Calculated properties

rhombohedral HgBS (R3̄m) was studied in r²SCAN+rVV10, where its spin polarisation of the current, negative for the minority spin equals 0.00 %, its root-mean-square Fermi velocity equals 8.26 10⁵ m/s, its lowest plasma frequency of any direction equals 0.96 eV, its resistivity times mean free path equals 36.6 10⁻¹⁶ Ω m², its resistivity times mean free path, along the best axis equals 25.6 10⁻¹⁶ Ω m² and its resistivity times mean free path, along the worst axis equals 260.4 10⁻¹⁶ Ω m².
Within DFT (r2SCAN), tetragonal Au₅HgSi (P4/mmm) is found to have a spin polarisation of the current, negative for the minority spin of 0.00 %, a lowest plasma frequency of any direction of 7.16 eV, a highest plasma frequency of any direction of 7.22 eV, a resistivity times mean free path of 10.6 10⁻¹⁶ Ω m², a resistivity times mean free path, along the best axis of 10.5 10⁻¹⁶ Ω m² and a resistivity times mean free path, along the worst axis of 10.9 10⁻¹⁶ Ω m².
Within DFT (r2SCAN), MgAu4Zn3 (P4/mmm) is found to have a spin polarisation of the current, negative for the minority spin of 0.00 %, a lowest plasma frequency of any direction of 8.28 eV, a highest plasma frequency of any direction of 8.81 eV, a resistivity times mean free path of 9.5 10⁻¹⁶ Ω m², a resistivity times mean free path, along the best axis of 9.1 10⁻¹⁶ Ω m² and a resistivity times mean free path, along the worst axis of 10.1 10⁻¹⁶ Ω m².
Within DFT (r2SCAN), cubic TiAl₃ is found to have a spin polarisation of the current, negative for the minority spin of 0.00 %, a lowest plasma frequency of any direction of 6.05 eV, a highest plasma frequency of any direction of 6.05 eV, a resistivity times mean free path of 9.4 10⁻¹⁶ Ω m², a resistivity times mean free path, along the best axis of 9.4 10⁻¹⁶ Ω m² and a resistivity times mean free path, along the worst axis of 9.4 10⁻¹⁶ Ω m².
rhombohedral HfZr₂As₂Te₂ (R3̄m) was studied in DFT (r2SCAN), where its spin polarisation of the current, negative for the minority spin equals 0.00 %, its lowest plasma frequency of any direction equals 1.22 eV, its highest plasma frequency of any direction equals 3.64 eV, its resistivity times mean free path equals 27.3 10⁻¹⁶ Ω m², its resistivity times mean free path, along the best axis equals 19.4 10⁻¹⁶ Ω m² and its resistivity times mean free path, along the worst axis equals 143.8 10⁻¹⁶ Ω m².
Ti3VRu (R3m) was studied in DFT (r2SCAN), where its spin polarisation of the current, negative for the minority spin equals 0.00 %, its lowest plasma frequency of any direction equals 2.08 eV, its highest plasma frequency of any direction equals 2.80 eV, its resistivity times mean free path equals 19.9 10⁻¹⁶ Ω m², its resistivity times mean free path, along the best axis equals 17.3 10⁻¹⁶ Ω m² and its resistivity times mean free path, along the worst axis equals 28.5 10⁻¹⁶ Ω m².
hexagonal CsHo₂Te₃ (P6₃/mmc) was studied in DFT (r2SCAN), where its spin polarisation of the current, negative for the minority spin equals 0.00 %, its lowest plasma frequency of any direction equals 0.74 eV, its highest plasma frequency of any direction equals 3.33 eV, its resistivity times mean free path equals 39.8 10⁻¹⁶ Ω m², its resistivity times mean free path, along the best axis equals 27.2 10⁻¹⁶ Ω m² and its resistivity times mean free path, along the worst axis equals 538.4 10⁻¹⁶ Ω m².
Within DFT (r2SCAN), cubic Lu₄GeAs₃ (Pm3̄m) is found to have a spin polarisation of the current, negative for the minority spin of 0.00 %, a lowest plasma frequency of any direction of 3.53 eV, a highest plasma frequency of any direction of 3.53 eV, a resistivity times mean free path of 26.8 10⁻¹⁶ Ω m², a resistivity times mean free path, along the best axis of 26.8 10⁻¹⁶ Ω m² and a resistivity times mean free path, along the worst axis of 26.8 10⁻¹⁶ Ω m².
trigonal Sb₅Te₄ (P3̄m1) was studied in DFT (r2SCAN), where its spin polarisation of the current, negative for the minority spin equals 0.00 %, its lowest plasma frequency of any direction equals 3.07 eV, its highest plasma frequency of any direction equals 4.41 eV, its resistivity times mean free path equals 21.9 10⁻¹⁶ Ω m², its resistivity times mean free path, along the best axis equals 18.5 10⁻¹⁶ Ω m² and its resistivity times mean free path, along the worst axis equals 34.4 10⁻¹⁶ Ω m².
orthorhombic Rh₂Ir (Immm) was studied in DFT (r2SCAN), where its spin polarisation of the current, negative for the minority spin equals 0.00 %, its lowest plasma frequency of any direction equals 7.98 eV, its highest plasma frequency of any direction equals 8.90 eV, its resistivity times mean free path equals 4.4 10⁻¹⁶ Ω m², its resistivity times mean free path, along the best axis equals 3.9 10⁻¹⁶ Ω m² and its resistivity times mean free path, along the worst axis equals 4.8 10⁻¹⁶ Ω m².
rhombohedral PdAu₃H (R3̄m) was studied in DFT (r2SCAN), where its spin polarisation of the current, negative for the minority spin equals 0.00 %, its lowest plasma frequency of any direction equals 7.21 eV, its highest plasma frequency of any direction equals 7.88 eV, its resistivity times mean free path equals 9.7 10⁻¹⁶ Ω m², its resistivity times mean free path, along the best axis equals 8.9 10⁻¹⁶ Ω m² and its resistivity times mean free path, along the worst axis equals 11.7 10⁻¹⁶ Ω m².
orthorhombic BiGe₃O₈ (Immm) was studied in DFT (r2SCAN), where its spin polarisation of the current, negative for the minority spin equals 0.00 %, its lowest plasma frequency of any direction equals 1.09 eV, its highest plasma frequency of any direction equals 3.59 eV, its resistivity times mean free path equals 32.9 10⁻¹⁶ Ω m², its resistivity times mean free path, along the best axis equals 15.9 10⁻¹⁶ Ω m² and its resistivity times mean free path, along the worst axis equals 147.3 10⁻¹⁶ Ω m².
GeAs (Fm-3m) was studied in DFT (r2SCAN), where its spin polarisation of the current, negative for the minority spin equals 0.00 %, its lowest plasma frequency of any direction equals 10.26 eV, its highest plasma frequency of any direction equals 10.26 eV, its resistivity times mean free path equals 7.9 10⁻¹⁶ Ω m², its resistivity times mean free path, along the best axis equals 7.9 10⁻¹⁶ Ω m² and its resistivity times mean free path, along the worst axis equals 7.9 10⁻¹⁶ Ω m².
rhombohedral Sn₂As₃ (R3̄m) was studied in DFT (r2SCAN), where its spin polarisation of the current, negative for the minority spin equals 0.00 %, its lowest plasma frequency of any direction equals 7.19 eV, its highest plasma frequency of any direction equals 8.06 eV, its resistivity times mean free path equals 9.8 10⁻¹⁶ Ω m², its resistivity times mean free path, along the best axis equals 8.8 10⁻¹⁶ Ω m² and its resistivity times mean free path, along the worst axis equals 10.4 10⁻¹⁶ Ω m².
orthorhombic Y₃Te₂Se₂ (Cmmm) was studied in r²SCAN+rVV10, where its spin polarisation of the current, negative for the minority spin equals 0.00 %, its root-mean-square Fermi velocity equals 6.73 10⁵ m/s, its lowest plasma frequency of any direction equals 2.96 eV, its resistivity times mean free path equals 30.4 10⁻¹⁶ Ω m², its resistivity times mean free path, along the best axis equals 27.4 10⁻¹⁶ Ω m² and its resistivity times mean free path, along the worst axis equals 35.4 10⁻¹⁶ Ω m².
hexagonal Y₃AlN₂ (P6₃/mmc) was studied in DFT (r2SCAN), where its spin polarisation of the current, negative for the minority spin equals 0.00 %, its lowest plasma frequency of any direction equals 1.20 eV, its highest plasma frequency of any direction equals 4.40 eV, its resistivity times mean free path equals 19.6 10⁻¹⁶ Ω m², its resistivity times mean free path, along the best axis equals 13.8 10⁻¹⁶ Ω m² and its resistivity times mean free path, along the worst axis equals 132.8 10⁻¹⁶ Ω m².